- Si27C18O45H54 model of organosilicate glass (SiCOH) with a methyl-to-silicon ratio of 2:3, one Xe atom, at one cell's lowest site, centred 3.21 Å from the nearest atom of the undisturbed glass, closest contact Xe to H 3.30 Å: r²SCAN+rVV10 (remark: not checked against measurements; the glass is a bond-switching model) solution energy (relative to the free gas, negative if bound) -0.29 eV, zero-point energy (ZPE) contribution to the energy of solution 0.01 eV
- extra Ca atom in amorphous sp²-bonded BN, charge 0, mean over cells' lowest sites: HSE06 on r²SCAN geometries (remark: not checked against measurements; the glass is a bond-switching model; the guest binds to a flaw of the glass in some cells; the glass settled further in some cells; this method may prefer other sites) solution energy relative to a free Ca atom -4.17 eV
- La atom inserted into amorphous AlN, charge +2, Fermi level at mid-gap, mean over cells' lowest sites: r²SCAN+rVV10 on r²SCAN geometries (remark: not checked against measurements; a learned potential made the glass; charge or spin leaves the guest in some cells; an electronic state is unsure; the glass settled further in some cells) solution energy relative to bulk La -0.21 eV, solution energy relative to a free La atom -4.42 eV
- amorphous SiN:H containing 20 at.% hydrogen (modeled as Si44N62H26), one triplet O2 molecule, at one cell's lowest site, centred 2.03 Å from the nearest atom of the undisturbed glass, closest contact O to H 1.89 Å: rev-vdW-DF2 on r²SCAN+rVV10 geometries (remark: not checked against measurements; the glass is a bond-switching model; the search can miss sites where the gas takes an electron or reacts) solution energy (relative to the free gas, negative if bound) 0.18 eV
- V2AlC (space group P6_3/mmc, #194), silicon at an interstitial site: RPBE on r²SCAN geometries (remark: not checked against measurements) solution energy of Si relative to bulk Si 2.87 eV
- isolated Ru atom dissolved interstitially in an amorphous Si-rich SiN:H dielectric (H atomic fraction 13%), charge +1, Fermi level at mid-gap, mean over cells' lowest sites: PBEsol on r²SCAN geometries (remark: not checked against measurements; the glass is a bond-switching model) solution energy relative to bulk Ru 1.34 eV, solution energy relative to a free Ru atom -6.43 eV
- Ta2N (space group P-31m, #162), nickel substituting for tantalum, rich limits set by the pure elements or spontaneous vacancies, ignoring other compounds: optB86b-vdW on r²SCAN geometries (remark: not checked against measurements) Ni impurity formation energy in the Ta-rich limit, referenced to bulk Ni 2.18 eV, Ni impurity formation energy in the N-rich limit, referenced to bulk Ni 0.63 eV
- an extra Sn atom in fluorosilicate glass (SiOF) with 7% F, charge +1, Fermi level at mid-gap, mean over cells' lowest sites: r²SCAN (remark: not checked against measurements; the glass is a bond-switching model) solution energy relative to bulk Sn 2.10 eV, solution energy relative to a free Sn atom -1.03 eV
- ZrN (space group Fm-3m), Cu on Zr's site: PBEsol on r²SCAN geometries (remark: not checked against measurements) E_sol(Cu), μ_Cu = E_bulk(Cu), μ_Zr = E_bulk(Zr) 4.46 eV
- MoSi2 (space group I4/mmm, #139), zinc substituting for silicon: r²SCAN (remark: not checked against measurements; may not be converged with the cell's size) E_sol(Zn), μ_Zn = E_bulk(Zn), μ_Si = E_bulk(Si) 0.91 eV
- TiAl (space group P4/mmm), P trapped at a vacancy of Al, P next to 8 Ti and 4 Al, including the vacancy's formation, P taken from P2 gas, removed Al referred to the pure element: r²SCAN (remark: not checked against measurements; run without spin, though r2SCAN would give the crystal moments) solution energy E_sol excluding zero-point energy -1.47 eV, heat of solution with zero-point correction -1.46 eV
- Ni (space group Fm-3m, #225), bound vacancy–oxygen pair, ferromagnetic, O next to 4 Ni, including the vacancy's formation, O taken from H2O with release of H2: r²SCAN on rescaled RPBE geometries (remark: not checked against measurements; this functional tends to overestimate metals' moments) solution energy E_sol excluding zero-point energy 3.17 eV, E_sol incl. RPBE ZPE 2.92 eV